Simulation summary

crystal & space group & case & method & remark & result \\
\hline
YCu$_{6}$O$_{8}$Cl & Fm-3m & Zn$_\text{Cu}$ center, 1 of 12 replaced & GGA-PBEsol & - & substitution energy -1.3 eV \\
YZn2Ga2 & P4/nmm & (100) surface, 4.1 Å film & HSE & doubtful & work function 4.0 eV \\
Rb$_{2}$TeO$_{2}$F$_{4}$ & I4/m & (101) facet, 10.2 Å thick & HISS+SOC & - & calculated smallest direct gap 6.478 eV \\
Fe$_{3}$PtNi$_{4}$ & R-3m & Ni$_\text{Fe}^{0}$ center, calculated in a cell of 32 atoms & HSE & doubtful: the cells may be in different spin or electronic states, so their differences needn't come from the stated change & density of states within about 0.4 eV of the Fermi level 0.233 states/eV per atom; spin polarisation near the Fermi level -25.14 %; net spin moment of the cell 51.37 μB; largest spin moment on one atom 3.380 μB \\
Li$_{4}$OBr$_{2}$ & I4/mmm & (100) facet, 7.8 Å thick & HSE & - & surface energy 0.3 J/m² \\
In2Ga6P7As & Cm & neutral Ga-on-P antisite (site 2 of 5), 32-atom cell, from the pure elements & PET-OMAD-S (machine-learned potential) & - & formation energy 2.0 eV \\
ordered PtS$_{0.5}$Se$_{1.5}$ & Cm & 2D slab, 1 monolayer & HSE06+D3(BJ) & - & calculated smallest direct gap 2.045 eV \\
Ta$_{2}$Mo & P4/mmm & - & MACE-MPA-0 (machine-learned potential) & - & bulk modulus 247 GPa \\
HfTiZr2S8 & C2 & - & r2SCAN+D3(BJ) & - & onset of strong absorption (10 per μm) 1.674 eV; reflectance at 589 nm 38.46 %; refractive index at 589 nm 3.893; extinction coefficient at 589 nm 1.167; refractive index at 193 nm 2.136; extinction coefficient at 193 nm 1.827 \\
ZrPd$_{2}$ & I4/mmm & Pd$_\text{Zr}^{0}$ center, calculated in a cell of 27 atoms & GGA-PBEsol & - & density of states within about 0.4 eV of the Fermi level 0.537 states/eV per atom \\
SrMnZrN$_{3}$ & P2$_{1}$/m & - & MACE-MPA-0 (machine-learned potential) & - & lowest optical phonon at the zone centre (negative if imaginary) 87.16 cm⁻¹ \\
Y$_{5}$InAl$_{2}$ & Fmmm & Y$_\text{In}^{0}$ center, calculated in a cell of 32 atoms & HSE & - & density of states within about 0.4 eV of the Fermi level 0.831 states/eV per atom \\
A15 Nb$_{3}$Ge & - & - & GGA-PBEsol & - & density of states within about 0.4 eV of the Fermi level 1.093 states/eV per atom \\
SrMgGe$_{3}$ & Cmcm & (001) facet, 6.1 Å thick & r²SCAN & doubtful: it includes the strain energy of another functional's geometry & surface energy 0.7 J/m² \\
ZrNiSi & I4/mmm & - & BEEF-vdW & doubtful: it includes the strain energy of another functional's geometry & formation energy -0.8 eV per atom \\
Ca$_{4}$NiO$_{6}$ & R-3c & Pd$_\text{Ni}$ center, 1 of 4 replaced & HISS & - & calculated widest gap near the Fermi level 3.685 eV; calculated gap between filled and empty levels 3.685 eV \\
Mg$_{6}$ZnGa & C2/m & B$_\text{i}^{0}$ center, 32-atom supercell, elemental reference states & HSE & doubtful: it includes the strain energy of another functional's geometry & formation energy 1.0 eV \\
CaPtAs & Pmc2$_{1}$ & Ba$_\text{Ca}$ center (next to 4 As and 6 Pt), 1 of 8 replaced & WC & doubtful: it includes the strain energy of another functional's geometry & substitution energy 0.5 eV \\
YCo$_{2}$Ga$_{2}$ & I4/mmm & - & r²SCAN & - & lowest optical phonon at the zone centre (negative if imaginary) 109.5 cm⁻¹ \\
NbCoP & Pnma & (100) surface, 9.1 Å film & GGA-PBEsol & - & calculated band gap 0.0 eV \\
Sn$_{2}$NiF$_{6}$ & P-3 & - & HSE03 & - & calculated band gap 4.3 eV \\
ordered Ti$_{2}$Mo$_{0.5}$W$_{0.5}$P$_{2}$ & P4/m & - & PET-OMAD-S (machine-learned potential) & - & shear modulus (Hill average) 100.4 GPa; Young's modulus (Hill average) 253.8 GPa; highest zone-centre vibration of the computed cell 389.4 cm⁻¹; energy of mixing from Ti2WP2 and Ti2MoP2 in the P4/mbm structure -1.217 meV/atom; Poisson's ratio (Hill average) 0.264; longitudinal speed of sound in a polycrystal 6.594 km/s \\
CaSn$_{2}$S$_{4}$ & Ama2 & Bi$_\text{Sn}$ center (4-fold site), doped with 25% bismuth & HSE & - & calculated widest gap near the Fermi level 0.686 eV; calculated gap between filled and empty levels 0.000 eV \\
Au$_{6}$Ag$_{5}$Ge & C2/m & (010) facet, 8.6 Å thick & HSE & doubtful: it includes the strain energy of another functional's geometry & surface energy 0.9 J/m² \\